- substrate-free Hf0.5Zr0.5O2 film with a thickness of 2 cation layers, cut parallel to the (001) plane of the polar Pca21 crystal, P ∥ c, alternating Hf/Zr planes, 1 × (OH⁻ on the P+ face, H⁺ on the P− face) adsorbed per 26 Å²: r2SCAN+rVV10 (remark: not checked against measurements; it may have no barrier to the lower form; only metastable) mean cation Bader charge in cation layer 1 (counted from the polarization's positive face) 2.62 e, mean cation Bader charge in cation layer 2 (counted from the polarization's positive face) 2.62 e
- gaseous WO2(OMe)2, name: dimethoxodioxotungsten: ωB97M-V//ωB97X-D3(BJ) (remark: not checked against measurements) vertical ionization energy 10.70 eV, adiabatic ionization energy 10.04 eV, adiabatic electron affinity 0.96 eV, anion vertical detachment energy 2.26 eV
- rhodium aluminide (RhAl) (space group Pm-3m, cubic), randomly distributed Al vacancies, c = 2.8/100 per lattice site, or 6% relative to Al sites only: DFT-PBEsol root-mean-square displacement of the atoms from their lattice sites 0.03 Å, largest principal strain against the perfect crystal at equal volume (in any cell, uncertain by up to 2 points) 0.1 %
- one added water molecule (whole or as two hydroxyls) in amorphous In-Ga oxide (In:Ga = 1:2), at a site beside a void where it rests at charge 0 as two hydroxyls, with O bonded to Ga at 1.86 Å, Ga at 2.09 Å, and O bonded to Ga at 1.89 Å, Ga at 2.07 Å: DFT-HSE06 (remark: a learned potential made the glass; not checked against measurements, and a related check on crystals missed; one site in one model; includes a lasting rearrangement of the glass) energy as two hydroxyls less that as the whole molecule -0.80 eV
- zinc-blende boron phosphide, Ga_B defect, defect charge q = 0, n_def = 1 × 10^20 cm^-3, T = 300 K, RTA solution: PBEsol (partly with r2SCAN force constants) + T-matrix and Boltzmann transport (remark: the same calculation in r2SCAN missed its lab check) phonon frequency (below which 50% of the heat is carried) 3.2 THz, phonon mean free path (below which 50% of the heat is carried) 360 nm
- InCl3 adsorbed on bare Si(100), with buckled dimers (p(2×2)), coverage 0.85 per nm², reacted: split into In (on Si) and 3 × Cl (on Si), 3 In-Cl bonds opened: ωB97M-V//r2SCAN+rVV10 (remark: the same calculation in r2SCAN+rVV10 missed its lab check; counts from the monomer, though the vapour can be largely dimers; other products may be lower) reactive adsorption energy from the gas (negative if exothermic) -4.67 eV
- gaseous Si(NMe2)⁻, triplet, anion of: (dimethylamido)silicon: ωB97M-V//ωB97X-D3(BJ) (remark: the singlet is spin-contaminated, so the true gap may differ much; a ground state's spin is unsure) electronic energy of the singlet relative to the triplet 0.04 eV
- β-gallia, W_Ga defect, 6-fold O-coordinated Ga site, mean distance 2.00 Å, total magnetic moment 1 μB for q = +2 and 2 μB for q = +1: DD-r2SCAN (remark: the carrier changes its orbital on the way; the host also self-traps holes; such barriers missed their lab check, and real ones can be far lower) Marcus capture barrier (hole capture at charge +1) 1.36 eV